Cmcm Nb2B3(010) on P21/c La2SiO5(010), fit 2 by r²SCAN+rVV10 (remark: this method failed a lab check: work of separation) -> work per unit area to separate the interface into two free surfaces 1.33 J m⁻²
Pm-3m YPd3(110) on Pm-3m ScPt(110) by r²SCAN+rVV10 -> work per unit area to separate the interface into two free surfaces 3.37 J m⁻², shortest interfacial contact distance 2.49 Å, work function difference (film minus the substrate) 0.748 eV
Ti3Se4 (10-10) on TiPtGe (110) by r²SCAN+rVV10 (remark: this method failed a lab check: work of separation) -> work per unit area to separate the interface into two free surfaces 1.78 J m⁻²
Ag2F (01-11) on Cu (110), lattice match 4 by r²SCAN+rVV10 -> work per unit area to separate the interface into two free surfaces 1.92 J m⁻², shortest interfacial contact distance 2.06 Å, work function difference (film minus the substrate) 0.261 eV
CoAl (110) on Pb2O3 (100) by r²SCAN+rVV10 (remark: this method failed a lab check: work of separation) -> work per unit area to separate the interface into two free surfaces 2.76 J m⁻²
P-3m1 CaMg2As2(0001) on Fm-3m Xe(111), fit 2 by r²SCAN+rVV10 -> work per unit area to separate the interface into two free surfaces 0.154 J m⁻², shortest interfacial contact distance 3.49 Å, interfacial dipole shift 0.326 eV
HfIr3 (100) on PbSe (100) by r²SCAN+rVV10 (remark: this method failed a lab check: work of separation) -> work per unit area to separate the interface into two free surfaces 2.33 J m⁻²
Al (111) on Nb3B4 (001), lattice match 2 by r²SCAN+rVV10 -> work per unit area to separate the interface into two free surfaces 3.60 J m⁻², shortest interfacial contact distance 2.44 Å, work function difference (film minus the substrate) 0.0446 eV
cubic LaAlO3 (110) on Si (110), lattice match 2 by r²SCAN+rVV10 -> work per unit area to separate the interface into two free surfaces 1.89 J m⁻², shortest interfacial contact distance 1.72 Å, interfacial dipole shift -2.31 eV
CuBSe2 (101) on PdS2 (001) by r²SCAN+rVV10 -> work per unit area to separate the interface into two free surfaces 0.473 J m⁻², shortest interfacial contact distance 2.21 Å, interfacial dipole shift 0.163 eV
Fm-3m Cu(110) on P63/mmc Zr2N2S(10-10) by r²SCAN+rVV10 (remark: this method failed a lab check: work of separation) -> work per unit area to separate the interface into two free surfaces 1.52 J m⁻²
Fm-3m LaTe(100) on I-42d CuBS2(110) by r²SCAN+rVV10 (remark: this method failed a lab check: work of separation) -> work per unit area to separate the interface into two free surfaces 0.797 J m⁻²